crystal  space group  method  K0 [GPa]
RbInTeSe  Ima2  r2SCAN+rVV10  22